DFT results

Compound & Symmetry & Theory & Net magnetic moment [μB/atom] \\
\hline
Ni$_3$Rh$_4$Ir$_2$ & C2/m & r2SCAN & 0.44 \\
Rb2NpO3 & Cmc21 & r2SCAN & 0.50 \\